Calculated properties

PBEsol predicts that Ba4Ca2SnGeTe8 (space group C2/m) (+3% shear strain between [001] and [010]) (remark: doubtful) has a hole effective mass mh* harmonically averaged over directions of 0.912 m_e.
mTASK gives Lu2CrAlO6 (space group P4/mmm) (remark: not the ground state) a hole effective mass mh* harmonically averaged over directions of 1.582 m_e and a largest on-site spin moment of 2.905 μ_B.
PBEsol predicts that Bi2TeO6 (space group Aea2) (under biaxial strain of -0.75% in the (001) plane) (remark: doubtful) has a hole effective mass mh* harmonically averaged over directions of 2.776 m_e.
MS-B86bl predicts that In4Ga2Se5S (space group P3m1) (under 8 GPa pressure) has a hole effective mass mh* harmonically averaged over directions of 0.289 m_e.
HISS+SOC gives C6H5BrN2 (space group P-1) (at 1 GPa) (remark: doubtful) a hole effective mass mh* harmonically averaged over directions of 4.504 m_e.
PBEsol predicts that CsGaSe3 (space group Cc) (+4.5% shear strain between [100] and [010]) has a hole effective mass mh* harmonically averaged over directions of 1.302 m_e, an E_strain of 1.662 meV/atom and a shearing stress (τ) of 0.354 GPa.
PBEsol gives LuInOSe2 (space group P4/nmm) (remark: doubtful) a hole effective mass mh* harmonically averaged over directions of 0.864 m_e.
PBEsol gives Zr5SnN8 (space group F-43m) (remark: doubtful) a hole effective mass mh* harmonically averaged over directions of 0.637 m_e.
r²SCAN+rVV10 gives BaSn3O4 (space group P-62c) a hole effective mass mh* harmonically averaged over directions of 0.836 m_e.
r²SCAN+D3(BJ) gives NSe (space group P2_1/c) (remark: doubtful) a hole effective mass mh* harmonically averaged over directions of 1.226 m_e.
mTASK predicts that MgHg2F6 (space group P-31m) has a hole effective mass mh* harmonically averaged over directions of 1.943 m_e.
WC gives PbSn4O9 (space group C2) a hole effective mass mh* harmonically averaged over directions of 1.457 m_e.
PBEsol gives Zn2MoO4 (space group C2/c) (under uniaxial strain of -1.2% in the [010] direction) a hole effective mass mh* harmonically averaged over directions of 0.307 m_e, an E_strain of 0.514 meV/atom and an axial stress under uniaxial loading (tensile positive) of -0.889 GPa.
r²SCAN gives InCuTiCl6 (space group P312) a hole effective mass mh* harmonically averaged over directions of 1.163 m_e.
r²SCAN predicts that In2S3 (indium sulphide) (space group Cc) (ε = -4.5% along [010], all other strain components zero) has a hole effective mass mh* harmonically averaged over directions of 0.811 m_e, an E_strain of 8.203 meV/atom and an axial stress under uniaxial loading (tensile positive) of -2.263 GPa.
rev-vdW-DF2 gives MoCl6 (space group P-31m) (remark: doubtful) a hole effective mass mh* harmonically averaged over directions of 1.772 m_e.
TASK predicts that Pb3CdS2Se2 (space group R3m) (-2.25% biaxial strain in the (11-20) plane, other dimensions held) has a hole effective mass mh* harmonically averaged over directions of 0.301 m_e.
HSE06+D3(BJ) predicts that C4Cl3CoO4Ge (space group R3) (at 1.5 GPa) (remark: doubtful) has a hole effective mass mh* harmonically averaged over directions of 6.897 m_e.
r²SCAN+rVV10 gives NiPdSn2S6 (space group Cm) (on the lattice of PdPtSn2S6) a hole effective mass mh* harmonically averaged over directions of 2.394 m_e.
r²SCAN predicts that K3Ba6SbP2O3 (space group C2/m) has a hole effective mass mh* harmonically averaged over directions of 0.243 m_e.
GLLB-SC predicts that okayamalite (Ca2B2SiO7) (remark: doubtful) has a hole effective mass mh* harmonically averaged over directions of 3.897 m_e.
PBEsol predicts that KTiSe2 (space group C2/c) (using the RbTiSe2 cell parameters) (remark: doubtful: the gap is so narrow that the bands may be inverted) has a hole effective mass mh* harmonically averaged over directions of 2.820 m_e.
rVV10 gives C22H10Cl4N2 (space group P-1) (at 1.5 GPa) (remark: doubtful) a hole effective mass mh* harmonically averaged over directions of 1.804 m_e.
GLLB-SC gives YAB (YAl3B4O12) (space group R32) (at 16 GPa) (remark: doubtful) a hole effective mass mh* harmonically averaged over directions of 4.021 m_e.
PBEsol gives KNa2AgO2 (space group I4/mmm) (remark: doubtful) a hole effective mass mh* harmonically averaged over directions of 2.199 m_e.
r²SCAN gives Ag2HgGeSe2Te2 (space group P1) (remark: doubtful: the gap is so narrow that the bands may be inverted) a hole effective mass mh* harmonically averaged over directions of 0.504 m_e.
PBEsol gives NaHSe (sodium hydroselenide) (space group P2_1/m) (strained +2.25% in shear between [001] and [010]) (remark: doubtful) a hole effective mass mh* harmonically averaged over directions of 0.561 m_e.
LAK gives PbTi2GeO6 (space group Fm-3m) (under 8 GPa pressure) a hole effective mass mh* harmonically averaged over directions of 0.475 m_e.
rVV10 gives NdHI2 (space group R3m) (using the LaHI2 cell parameters) a hole effective mass mh* harmonically averaged over directions of 3.743 m_e and a largest on-site spin moment of 2.907 μ_B.
PBEsol predicts that Rb2MgHgF6 (space group Fm-3m) (remark: doubtful) has a hole effective mass mh* harmonically averaged over directions of 3.897 m_e.
LDA gives ScTaO4 (scandium orthotantalate) (space group P2_1) (strained +1.5% in shear between [100] and [010]) (remark: doubtful: the cell may not be fully relaxed) a hole effective mass mh* harmonically averaged over directions of 3.403 m_e.
AM05 predicts that Sc2GeO5 (space group C2/c) (remark: doubtful) has a hole effective mass mh* harmonically averaged over directions of 2.768 m_e.